First-principles data

| Compound | Case | Functional | Remark | Bader charge of the attacked Si [e] | Bader charge of the leaving C [e] |
|---|---|---|---|---|---|
| amorphous organosilicate dielectric (SiCOH) with a CH2 bridge fraction of 0.25 (model composition Si32C16O48H32) | reaction Si-C + HF → Si-F + H-C of one molecule with one Si-C bond, at one 1.87 Å bond picked for a low product, with the attacked Si bonded to 2 O and 2 C, and the leaving C to 2 H and 2 Si at angles of 107°, 111° and 116° to the bond, before the molecule comes | r2SCAN+rVV10 | the glass is a bond-switching model | 3.03 | -1.46 |